hybrid DFT (HSE06) predicts that magnesium replacing silicon (MgSi) in 3C-SiC [F-43m] (spin magnetic moments of 1 and 0 μB in charge states -1 and -2, respectively) has a mass-weighted displacement ΔQ between the charge states (-1/-2) of 0.79 amu^½ Å and a largest displacement of an atom between the charge states (-1/-2) of 0.08 Å.

rev-vdW-DF2 predicts that CH2C(CH2)N on Ni/Si-terminated NiSi(111) at an initial Ni adatom coverage of 2.6 × 10¹⁴ cm⁻² (cell cross-section 1.16 nm^2) (remark: this method missed its lab check on clean surfaces) has a formation energy (against CH4(g), NH3(g) and H2(g)) of 2.81 eV.

r²SCAN+rVV10 predicts that aniline adsorbed on bare amorphous Al2O3 (coverage 0.90 × 10¹⁴ cm⁻², molecular state) (remark: one small patch, and a learned potential made the glass) has a shortest bond from adsorbate N to surface Al of 2.03 Å, a largest change in C-N bond length on adsorption of 0.056 Å, a largest change in C-C bond length on adsorption of -0.013 Å and a largest change in N-H bond length on adsorption of 0.010 Å.

DD-PBE0 on HSE06 geometries predicts that Ba on Hf's site in monoclinic HfO2 [P21/c] (charge -1, spin 1/2, about C1 symmetry, nucleus: Hf with 7 O at 2.00 to 2.75 Å, 2.75 Å from the atom with the most spin) (remark: this charge is never the stable one; the isotropic part lacks core polarization) has an isotropic ¹⁷⁷Hf hyperfine coupling a of -14.8 MHz and an axial ¹⁷⁷Hf hyperfine coupling b (A∥ = a + 2b) of 0.31 MHz.